Computed values

HISS predicts that a Pd_Cu center in tetragonal CuPt₂Zn (P4/mmm, No. 123) (1/8 substitution) has a density of states N(E) averaged over approximately E_F ± 0.4 eV of 0.305 states/eV per atom.
r²SCAN+rVV10+SOC predicts that a Pb_Ge center in orthorhombic GeIr₂LaP (Cmme, No. 67) (1/6 substitution) has a density of states N(E) averaged over approximately E_F ± 0.4 eV of 0.502 states/eV per atom.
r²SCAN gives a neutral Ba vacancy in BaAu2GaSi (P4/nmm) (30-atom cell) a density of states N(E) averaged over approximately E_F ± 0.4 eV of 0.479 states/eV per atom.
HSE06 predicts that a Pb_Sr center (10-fold site) in orthorhombic monostrontium ruthenate (C222₁, No. 20) (1/8 substitution) (remark: doubtful: the cells may differ in a second way, such as a distortion that only some of them made, so their differences needn't come from the stated change) has a density of states N(E) averaged over approximately E_F ± 0.4 eV of 0.204 states/eV per atom.
HSE06 predicts that a Pd_Ga× center in cubic Ga₂PdRu (Fm3̄m, No. 225) (32-atom supercell) has a density of states N(E) averaged over approximately E_F ± 0.4 eV of 0.236 states/eV per atom.
r²SCAN+D3(BJ)-ATM predicts that tetragonal Hf₂PtSi₂ (P4/mbm, No. 127) has a density of states N(E) averaged over approximately E_F ± 0.4 eV of 0.343 states/eV per atom.
HSE06 gives NbW3S2Se6 (Imm2) a density of states N(E) averaged over approximately E_F ± 0.4 eV of 0.273 states/eV per atom.
r²SCAN predicts that trigonal BaCoLa₂ (P3̄m1, No. 164) has a density of states N(E) averaged over approximately E_F ± 0.4 eV of 1.010 states/eV per atom, a G_VRH of 6.92 GPa, an aggregate Young's modulus Y (VRH) of 18.69 GPa, a c11 of 40.05 GPa, a c12 of 21.46 GPa and a c13 of 10.74 GPa.
PBEsol gives a V_Pd× center (site 3 of 3) in tetragonal Ag₄Pd₅Zn (P4/mmm, No. 123) (40-atom supercell) a density of states N(E) averaged over approximately E_F ± 0.4 eV of 0.491 states/eV per atom.
r²SCAN predicts that a V_Mo× center in trigonal C₅MoNb₂W₂ (P3m1, No. 156) (40-atom supercell) has a density of states N(E) averaged over approximately E_F ± 0.4 eV of 0.377 states/eV per atom.
r²SCAN gives an Y_Sr center (15-fold site) in monoclinic Al₂Cu₄Sr₃ (C2/m, No. 12) (1/9 substitution) a density of states N(E) averaged over approximately E_F ± 0.4 eV of 0.473 states/eV per atom.
PBEsol predicts that orthorhombic BiLa₄Mg₄O₂Sb₃ (Amm2, No. 38) has a density of states N(E) averaged over approximately E_F ± 0.4 eV of 0.461 states/eV per atom and an enthalpy of mixing ΔH_mix from the I4/mmm end members Mg₂La₂Sb₂O and Mg₂La₂Bi₂O of 1.423 meV per atom.
rVV10 predicts that Ti substituting for Hf in HfTe3 (P21/m) (1 in 8) has a density of states N(E) averaged over approximately E_F ± 0.4 eV of 0.360 states/eV per atom.
HSE06 predicts that a neutral Y interstitial in Y3PtAuAgIn3 (P3) (27-atom cell) has a density of states N(E) averaged over approximately E_F ± 0.4 eV of 0.344 states/eV per atom.
BEEF-vdW predicts that tetragonal Co₂Mo₃Ru₁₀Ta (I4/mmm, No. 139) has a density of states N(E) averaged over approximately E_F ± 0.4 eV of 1.023 states/eV per atom.
r²SCAN predicts that monoclinic Al₇Hf₃Pd₂ (C2/m, No. 12) has a density of states N(E) averaged over approximately E_F ± 0.4 eV of 0.272 states/eV per atom.
PBEsol+SOC gives an Al_Fe× center in tetragonal Al₃Fe₂ (I4/mmm, No. 139) (25-atom supercell) a density of states N(E) averaged over approximately E_F ± 0.4 eV of 0.605 states/eV per atom, a total spin magnetic moment of the cell of 0.002 μB and a max. atomic spin moment m_s of 0.002 μB.
rVV10 gives a P_Te center (site 3 of 3) in monoclinic zirconium tritelluride (P2₁/m, No. 11) (1/24 substitution) a density of states N(E) averaged over approximately E_F ± 0.4 eV of 0.377 states/eV per atom.
TM predicts that a V_Cu× center in rhombohedral AlBaCaCu (R3m, No. 160) (28-atom supercell) has a density of states N(E) averaged over approximately E_F ± 0.4 eV of 0.961 states/eV per atom.
HSE06 gives trigonal C₄MoNb₆Ta (P3m1, No. 156) a density of states N(E) averaged over approximately E_F ± 0.4 eV of 0.287 states/eV per atom.
r²SCAN+D3(BJ) predicts that a V_Nb× center in 2H-niobium(IV) telluride (P6₃/mmc, No. 194) (24-atom supercell) has a density of states N(E) averaged over approximately E_F ± 0.4 eV of 0.583 states/eV per atom.
r²SCAN gives a Pd_Cu center (site 1 of 2) in hexagonal Cu₆GaIn (P6̄m2, No. 187) (1/36 substitution) a density of states N(E) averaged over approximately E_F ± 0.4 eV of 0.288 states/eV per atom.
HSE06 predicts that orthorhombic MoNbS₈Zr₂ (Imm2, No. 44) has a density of states N(E) averaged over approximately E_F ± 0.4 eV of 0.158 states/eV per atom.
LDA gives cubic Al₈Fe₅ (I4̄3m, No. 217) a density of states N(E) averaged over approximately E_F ± 0.4 eV of 0.614 states/eV per atom, a degree of spin polarisation around E_F of -49.52 % and a max. atomic spin moment m_s of 1.672 μB.
HSE06 gives a V_Hf× center in tetragonal CrHfN₄Zr₂ (I4̄m2, No. 119) (32-atom supercell) a density of states N(E) averaged over approximately E_F ± 0.4 eV of 0.206 states/eV per atom, a degree of spin polarisation around E_F of 15.58 % and a max. atomic spin moment m_s of 3.053 μB.
OFR2 predicts that a Cd_In center in tetragonal CrHf₂In (P4/mmm, No. 123) (1/8 substitution) has a density of states N(E) averaged over approximately E_F ± 0.4 eV of 0.735 states/eV per atom.
r²SCAN predicts that Pd substituting for Mn in MnAl6 (Cmcm) (1 in 6) has a density of states N(E) averaged over approximately E_F ± 0.4 eV of 0.291 states/eV per atom.
r²SCAN gives a Ni_Rh center in rhombohedral Al₄Ge₂RhY (R3̄m, No. 166) (1/4 substitution) a density of states N(E) averaged over approximately E_F ± 0.4 eV of 0.238 states/eV per atom.
rVV10 predicts that monoclinic tantalum triselenide (P2₁/m, No. 11) has a density of states N(E) averaged over approximately E_F ± 0.4 eV of 0.199 states/eV per atom.
r²SCAN+rVV10 predicts that a La_Ni× center in orthorhombic Ga₃La₄Ni (Pmm2, No. 25) (32-atom supercell) has a density of states N(E) averaged over approximately E_F ± 0.4 eV of 0.852 states/eV per atom.
r²SCAN predicts that a Zn_Sn center in orthorhombic CaGaIrSn (Cmc2₁, No. 36) (1/8 substitution) has a density of states N(E) averaged over approximately E_F ± 0.4 eV of 0.432 states/eV per atom.
HSE12s gives a V_Au× center (site 4 of 5) in tetragonal Au₇Sr₂Zn (P4̄m2, No. 115) (30-atom supercell) a density of states N(E) averaged over approximately E_F ± 0.4 eV of 0.338 states/eV per atom.